Calculated properties

r2SCAN meta-GGA predicts that Ti₂C₃N₆ (11-20) [R-3c, rhombohedral] has a surface energy of 0.53 J m⁻².

r2SCAN meta-GGA gives V₄Ti₆Sr₉KN₂₀ [P1, triclinic] a modulus of rigidity of 52 GPa and an E of 137 GPa.

r2SCAN meta-GGA gives AlPbF₇ [Imma, orthorhombic] a magnetization M of 0.00 Bohr magnetons per atom.

r²SCAN+U predicts that CrF [Pnma, orthorhombic] has a bulk modulus of 56 GPa.

the learned potential PET-OMATPES, at its own relaxed structure and not DFT's predicts that Ni₂HfN [C2/m, monoclinic] has a volume after relaxation with a machine learning potential of 11.35 Å³/atom, a formation energy ΔEf with structures relaxed and evaluated by a machine-learned interatomic potential of -0.916 eV/atom and a MLIP energy above competing phases (MLIP-relaxed structures) of 71 meV atom⁻¹.

r²SCAN+U predicts that V2SiO6 [P42/mnm] has a volume of 9.1 Å³/atom.

r2SCAN meta-GGA predicts that Mn₂Li₆ON₂S (111) [Pc, monoclinic] (remark: perhaps lowered by a distortion) has a surface energy of 1.10 J m⁻².

r2SCAN meta-GGA predicts that Nb₃B [Cmcm, orthorhombic] has a theoretical band gap of 0.00 eV.

r²SCAN+rVV10 gives Bi₅Ta₃ [P4/mmm, tetragonal] a formation energy of 0.08 eV/atom.

r2SCAN meta-GGA predicts that MnGe₂ [I4/mcm, tetragonal] has a bulk modulus of 88 GPa.

r2SCAN meta-GGA gives BaMnNi3ZnGaGeAs [P4/nmm] a bulk modulus of 76 GPa.

r2SCAN meta-GGA gives PdCu₂GeO₅ [P2/m, monoclinic] a formation energy of -1.06 eV/atom.